Computed values

Nd2FeO4 [I4/mmm] by DFT (PBE) => formation energy -2.59 eV/atom
CoNiAl [I4mm] by PET-OMat-S (machine-learned potential) => shear modulus (Hill average) 61.17 GPa, Young's modulus (Hill average) 162.9 GPa, Poisson's ratio (Hill average) 0.332, longitudinal speed of sound in a polycrystal 5.918 km/s, transverse speed of sound in a polycrystal 2.971 km/s, elastic Debye temperature 438.9 K